| Compound | Symmetry | Functional | Lowest zone-centre optic mode frequency (negative when imaginary) [cm^-1] |
|---|---|---|---|
| CaCuAs | P4/nmm, #129 | PET-MAD-S 1.6 (machine-learned potential) | 70.20 |
| C₁₀Cl₈ | P2₁/c, #14 | r2SCAN+D3(BJ) | 18.70 |